Computed values

[r2SCAN+rVV10] Pd(001)/w-Al0.67Sc0.33N(0001)/Pd(001) capacitor in short circuit, 8 cation layers, ordered alloy with the minority cation in zigzag chains, fcc Pd electrodes strained to the film's in-plane lattice, abrupt interfaces, single domain, at the interface P points away from (remark: not checked against measurements; the electrode is strained by up to 6.7%; an electrode reconstructed): areal density of contacts between nitrogen in the film and palladium in the electrode = 13.3 per nm², shortest distance from a film nitrogen atom to an electrode palladium atom = 2.00 Å, ⟨d⟩ of N(film)–Pd(electrode) contacts = 2.18 Å, areal density of contacts between aluminum in the film and palladium in the electrode = 12.1 per nm², shortest distance from a film aluminum atom to an electrode palladium atom = 2.59 Å, ⟨d⟩ of Al(film)–Pd(electrode) contacts = 2.92 Å